Q: What does HSE give for TiGaSi (space group No. 63) (uniaxial strain ∥ [010]: +1.6%, transverse dimensions constant) (remark: without LO-TO splitting)?
A: The ω_max(Γ) is 396 cm-1.

Task: estimate the GGA-PBEsol result for Fr2CdH4 (space group No. 139).
Answer: bulk modulus 16 GPa

Task: estimate the HSE result for Rb2HgF5 (space group P4/mmm).
Answer: DOS near EF (about ±0.2 eV) 0.512 states/eV per atom

Task: estimate the HSE result for Cs2Pd2PtSe4 (space group No. 69).
Answer: theoretical minimum direct energy gap 2.105 eV